{"compound": "bare ruthenium (0001) substrate", "system": "band of the symmetric C-H stretch of CH3 bonded to Al (one mode per cell) at the reacting site after the step AlMe2(OiPr) → AlMe(OiPr)* + Me*, 1.0 nm² supercell", "method": "rev-vdW-DF2", "remark": "not checked against measurements; the product may have lower forms", "IR intensity per cell with the field normal to the surface [km/mol]": 6.5}
{"compound": "a-In–Ga–Zn–O with cation ratio In:Ga:Zn = 1:3:2", "system": "Zn atom (bonded to 5 O; 3.53 Å from the defect) at an O vacancy (charge 0; the missing O was bonded to 2 Ga and 1 Zn; nearest metals Ga at 1.5 Å, Ga at 1.6 Å, Zn at 1.9 Å, Ga at 3.5 Å and Zn at 3.5 Å)", "method": "LAK on r²SCAN geometries", "remark": "such values missed their lab check; a learned potential made the glass", "zinc-67 quadrupolar coupling C_Q [MHz]": -24.8}
{"compound": "amorphous SiO2 surface bearing 4.1 OH per square nanometer", "system": "etch step (*O)2SiF2 + ClF3(g) → (*O)SiF3 + *OClF2 (ClF3 breaking the Si-O back bond; once the site has reacted with 1 HF), Si site, starting coordination 2 F (1.57, 1.58 Å) + 2 O (1.60, 1.61 Å), rupture of the 1.61 Å bond, lateral cell area 1.45 nm²", "method": "r²SCAN+rVV10", "remark": "one patch of a glass that a learned potential made; one site of one small amorphous model; the surface is metastable, as it has a lower form", "length of the newly formed Si–F bond in the product [Å]": 1.58, "length of the newly formed O–Cl bond in the product [Å]": 1.81}
{"compound": "α-Al2O3", "system": "Si atom occupying an Al lattice site neighboring a Ge atom occupying an Al lattice site (Si_Al–Ge_Al), charge -1, spin 1/2, about C3 symmetry, nucleus: Ge with 3 O at 2.04 Å, part of the defect and with the most spin", "method": "DFT-HSE06", "remark": "this charge is never the stable one; the isotropic part lacks core polarization", "isotropic ⁷³Ge hyperfine constant [MHz]": 40.5, "anisotropic ⁷³Ge hyperfine coupling constant b (A∥ = a + 2b) [MHz]": -44.4}